We ran r²SCAN on ordered Cd0.2Hg0.2Zn0.6Te in R3m, No. 160 and found that its lattice constant a is 4.443 Å, its c is 54.85 Å, its theoretical density is 6.094 g/cc and its mean nearest-neighbour distance is 2.698 Å.